First-principles data

RuCo2Ni2 (C2/m); AM05; electronic DOS in a window of about ±0.2 eV centered on the Fermi energy: 1.432 states/eV per atom; near-E_F spin polarization: -20.56 %; maximum atom-resolved spin moment: 1.429 μ_B
HfTiAuCu (P4mm), (110) slab, 6.9 Å thick film; DFT-HSE06; electronic DOS in a window of about ±0.2 eV centered on the Fermi energy: 0.453 states/eV per atom
Ba3LaTa2O9 (P-3m1), Ti replacing Ta (Ti_Ta), 1 out of 6; DFT-r2SCAN; ΔE_sub: -1.63 eV
TaNbMo2S8 (Pmm2), neutral Mo vacancy (V_Mo) (site 1 of 2), 24-atom supercell; r2SCAN+D3(BJ); electronic DOS in a window of about ±0.4 eV centered on the Fermi energy: 0.646 states/eV per atom
copper(I) dicyanamide (CuC2N3) (Cmcm), Pd replacing Cu (Pd_Cu), 1 out of 6; PBEsol+DMFT; largest lasting magnetic moment of any d shell in the paramagnetic regime: 0.629 μ_B; instantaneous d-shell moment (maximum over sites): 0.907 μ_B
Sc6O5 (C2/m); r2SCAN+D3(BJ)-ATM; electronic DOS in a window of about ±0.4 eV centered on the Fermi energy: 0.486 states/eV per atom
BaSr2AlO4F (I4/mcm), Zn substituting for Al, 1 in 4; DFT-HSE06; calculated maximum bandgap in the neighbourhood of the Fermi energy: 5.005 eV; calculated occupied-unoccupied gap: 0.708 eV; net spin magnetisation per cell: 1 μ_B; maximum atom-resolved spin moment: 0.199 μ_B
zircon-type yttrium orthovanadate, Ge replacing O (Ge_O), 1 out of 24; DFT-PBEsol; net spin magnetisation per cell: 1.939 μ_B; maximum atom-resolved spin moment: 0.549 μ_B
MgCdHg3S5 (R3m), (11-20) slab, 6.2 Å thick film; DFT-r2SCAN; IP: 5.94 eV
alumina (Al2O3) (Pbcn), Se replacing Al (Se_Al), 1 out of 16; DFT-PBEsol; net spin magnetisation per cell: 1 μ_B; maximum atom-resolved spin moment: 0.315 μ_B
HfTiW2O8 (Cm); DFT-PBEsol; average volume per atom: 12.8 A^3/atom
Ta3FeS6 (P6322), Mn substituting for Fe, 1 in 4; DFT-HSE06; net spin magnetisation per cell: 7.455 μ_B; maximum atom-resolved spin moment: 4.298 μ_B
Ta5Mo (P-3m1), (10-10) slab, 15.9 Å thick film; DFT (LDA); vacuum work function: 3.64 eV
TiRuFeGe (F-43m), (110) slab, 4.2 Å thick film; DFT-r2SCAN (remark: doubtful); vacuum work function: 4.08 eV
Sr3SbO6 (R-3), Y replacing Sr (Y_Sr) (site 1 of 2), 1 out of 12; MACE-MPA-0 (machine-learned potential); ΔE_sub: -4.45 eV
MnCoZn2 (I4/mmm); SOGGA; magnetic moment: 1.15 μB per atom
Ti2C (Pnma), (100) surface, 19.8 Å film; DFT-HSE06; vacuum work function: 2.48 eV
silver indium selenide (AgInSe2) (R-3m), As replacing Ag (As_Ag), 1 out of 13; DFT-PBEsol; ΔE_sub: -0.15 eV
MnCo3 (P-6m2), (11-20) surface, 7.3 Å film; DFT-r2SCAN (remark: doubtful); vacuum work function: 4.17 eV
InSnSb (R3m), (11-20) surface, 6.3 Å film; DFT-HSE06 (remark: doubtful: it includes the strain energy of another functional's geometry); surface formation energy: 0.27 J m-2
TiW (Cmme); LDA (VWN); electronic DOS in a window of about ±0.2 eV centered on the Fermi energy: 1.377 states/eV per atom; average electron speed at the Fermi level: 2.973 10⁵ m/s
LaSc2Al2 (P4/mbm), (100) surface, 12.8 Å film; DFT-HSE06; calculated E_gap: 0.00 eV
BiInMn2O6 (R3), Sb substituting for Bi, 1 in 4; r2SCAN+rVV10; ΔE_sub: 0.67 eV
Na2YTlBr6 (R3), In substituting for Tl, 1 in 4; DFT-r2SCAN; calculated maximum bandgap in the neighbourhood of the Fermi energy: 3.686 eV; calculated occupied-unoccupied gap: 3.686 eV
Hf4O (R-3), neutral H interstitial defect (H_i), in the oxygen-rich limit, using a cell of 30 atoms; DFT-HSE06 (remark: doubtful: it includes the strain energy of another functional's geometry); defect formation energy: -0.35 eV
Ta4CoSi (P4/mcc), (101) slab, 5.8 Å thick film; SevenNet-l3i5 (machine-learned potential); surface formation energy: 2.16 J m-2
MoSn2O6 (P4_2/mnm), (001) slab, 14.6 Å thick film; DFT-r2SCAN; surface formation energy: 0.61 J m-2
LiNbFeSn (F-43m), (110) surface, 4.3 Å film; DFT-r2SCAN; average nearest-neighbor distance ⟨d_NN⟩: 2.705 Å; separation of the film's two opposite outermost atomic planes: 4.748 Å; minimum distance between any two atoms: 2.558 Å
K2HgGeSe4 (I-42m); r2SCAN+SOC (remark: doubtful: it includes the strain energy of another functional's geometry); ΔH_f: -0.84 eV atom⁻¹
SnPb3HgSe5 (Cm); DFT-PBEsol; ΔH_f: -0.42 eV atom⁻¹
SrMg3SnN4 (Cm); DFT-PBEsol; effective mass of electrons: 0.17 m₀
Ba2ScHfO6 (Fm-3m), neutral native O interstitial (O_i), 30-atom supercell; BLYP; electronic DOS in a window of about ±0.4 eV centered on the Fermi energy: 0.652 states/eV per atom